DFT results

| Compound | Space group | Functional | Remark | Result |
|---|---|---|---|---|
| ZnSrOTe | P6_3mc | GGA-PBEsol | - | hole effective mass m_h* harmonically averaged over directions 0.305 m_0; polycrystalline shear modulus in the Voigt-Reuss-Hill approximation 25.37 GPa; Young's modulus (Voigt–Reuss–Hill average) 65.33 GPa; c11 100.2 GPa; c12 47.13 GPa |
| BaScTe2F | P4/mmm | r²SCAN | without LO-TO splitting | highest-frequency Γ mode without LO–TO splitting 297 cm⁻¹ |
| intermetallic ZrCu2Hg | Fm-3m | HSE | - | volume per atom 16.1 A^3/atom |
| intermetallic HfNb2Mo | P4/mmm | optB88-vdW | - | volume per atom 18.3 A^3/atom |